Compound & Case & Method & Remark & ⁷¹Ga C_Q [MHz] \\
\hline
amorphous form of InGaZnO$_{4}$ & Ga atom (bonded to 4 O; 3.83 Å from the defect) at interstitial H (charge -1; as a hydroxyl; nearest metals Zn at 2.5 Å, Zn at 2.6 Å, In at 2.6 Å, In at 2.8 Å and Ga at 2.9 Å) & LAK on r2SCAN geometries & such values missed their lab check; a learned potential made the glass; metals trap two of the electrons, and in HSE06 such forms are almost never as stable as charge +1; includes a lasting rearrangement of the glass & -16.7 \\